DFT results

[r²SCAN+rVV10] Ta2Mo2O11 (R-3m): calculated density = 5.30 g/cc, energy relative to competing phases = 14 meV per atom, crystal binding energy relative to isolated atoms = 6.56 eV atom⁻¹
[HSE06] SnMoO₄ (Cc, #9): calculated bandgap = 1.68 eV
[r²SCAN+rVV10] ZnSi₃P₄ (P2/m, #10): E_f = -0.18 eV atom⁻¹
[PBEsol, at 300 K with vibrations] MoGaB (I41/amd): PBEsol volume at room temperature including vibrational effects = 11.59 A^3/atom